Calculated properties

crystal, symmetry, theory, mean atomic volume [A^3/atom]
BiAu6In3Sb2, "Cm, #8", r2SCAN, 23.6
WMoZr3, "Cmcm, #63", PET-MAD-S 1.6 (machine-learned potential), 19.9
SnBaS3, "Pnma, #62", PBEsol, 23.9
TlSrO2Br, "P2_1/m, #11", PBEsol, 24.4